Computed values

LaYO2H2 (space group P-4m2), superlattice with a 1 + 1 repeat by DFT-HSE06 -> Debye characteristic temperature from elastic data 498.0 K
InAlPSb (space group Cm) by PET-OMAD-S (machine-learned potential) -> formation energy from the elements -0.19 eV/atom
TeO3 (space group Pnna) by DFT-PBEsol -> formation energy from the elements -0.87 eV/atom; vs measured: TeO3 (R-3c): formation enthalpy = -0.902 eV/atom (298 K)
CuGaC4N4 (space group P-43m) by DFT-PBEsol -> mean electronic dielectric constant ε∞ 2.892, isotropically averaged refractive index n(λ → ∞) 1.701, birefringence (ne − no) 0.000